First-principles data

- BaSrTiSnO6 (No. 82): SevenNet-l3i5+D3(BJ) (machine-learned potential) E_form -2.8 eV atom⁻¹
- ordered HfS0.5Se1.5 (No. 12), isolated sheet, 1 ML: r²SCAN (remark: doubtful: it includes the strain energy of another functional's geometry) E_form -1.6 eV atom⁻¹